DFT results

Formula  Case  Functional  Remark  Result
magnesium- and hafnium-codoped wurtzite Al0.67Sc0.33N, with 2.08% and 2.08% of cation sites occupied, respectively  single-domain, fully relaxed Al30Sc16HfMgN48 supercell, one special quasi-random structure  hybrid DFT (HSE06)  the same calculation in r2SCAN+rVV10 missed its lab check  piezoelectric charge coefficient (d33) 25.3 pm/V; piezoelectric charge coefficient (d31) -9.0 pm/V; piezoelectric charge coefficient (d15) -2.1 pm/V; piezoelectric strain coefficient d33,f of a laterally clamped film, along c 13.24 pm/V
tetragonal (P42/nmc) Hf0.5Zr0.5O2 with Ge on 6.25% of the cation sites  clamped to the polar phase's (001) plane at -3% biaxial strain, in its own lowest orientation, one quasi-random Hf15Zr15Ge2O64 cell  r²SCAN+rVV10  this method missed its lab check; the tetragonal cell is distorted, and is tetragonal only on average  energy referenced to the polar Pca21 film -31.3 meV per formula unit
hydroxylated α-cristobalite SiO2(101) (single silanols, 4.9 OH/nm²)  Si atom (in C2H7Si; bonded to H and 2 C, and to O of the surface) of the adsorbed product of the step O-SiMe2(NMe2)* → O-SiHMe2* + MeN=CH2 (earlier: SiMe2(NMe2)2 binds at O-H and loses NMe2 as HNMe2), adsorption density 0.61 nm⁻²  HSE06 ΔSCF on r²SCAN+rVV10 geometries  not checked against measurements; the product may have lower forms  Si 2p3/2 binding energy shift with respect to Si bound to 2 N and 2 C in gas-phase bis(dimethylamino)dimethylsilane 0.85 eV
clean Ag(111) single-crystal surface  ordered monolayer of the thiol C6H6S (R-SH → RS* + ½ H2, R = phenyl), grafting density 3.47 molecules/nm², 1 per simulation cell  BEEF-vdW on rev-vdW-DF2 geometries  this kind of calculation missed its lab check; without the metal adatoms that real thiolates bind; such changes were mostly too negative  work function change upon coating -0.17 eV